Calculated properties

Compound & Space group & System & Theory & Remark & Substitution energy [eV] \\
\hline
Ti5Ga2Sn & No. 69 & In_{Sn}, 1 in 4 & hybrid DFT (HSE06) & - & 0.89 \\
Rb4CdCl6 & R-3c & Cs substituting for Rb (8-fold site), 1 in 16 & DFT (r2SCAN) & - & -0.05 \\
RbMnO4 (rubidium permanganate) & No. 62 & Tc_{Mn}, 1 in 4 & hybrid DFT (HSE06) & - & -3.43 \\
kutnahorite (CaMnC2O6) & - & Ag_{Ca}, 1 in 4 & DFT (r2SCAN) & - & 7.10 \\
ZrNi4In & No. 216 & Pd_{Ni}, 1 in 16 & vdW-DF-C09 & doubtful: it includes the strain energy of another functional's geometry & -0.05 \\
TaPd & No. 129 & Ti_{Pd}, 1 in 16 & DFT (PBEsol) & - & 1.25 \\
Li2MnBr5 & No. 8 & Ni_{Mn}, 1 in 4 & DFT (PBEsol) & - & 1.53 \\
Ti2TeSe6 & - & Po_{Te} in a sheet, 1 in 5 & PET-MAD-S 1.6 (machine-learned potential) & - & -0.19 \\
CsAlTe2 & No. 15 & Se_{Te}, 1 in 24 & AM05 & doubtful: it includes the strain energy of another functional's geometry & -0.67 \\
Ru3Pt & No. 194 & Cu_{Ru}, 1 in 18 & r2SCAN+SOC & doubtful: it includes the strain energy of another functional's geometry & 0.27 \\
WMoGeSi3 & No. 99 & Sn_{Si} (next to 4 Ge, 1 Mo, 1 Si and 4 W), 1 in 12 & DFT (r2SCAN) & - & 1.91 \\
Ba2AuAg3Sn4 & No. 115 & Pd_{Au}, 1 in 4 & DFT (r2SCAN) & doubtful & -0.29 \\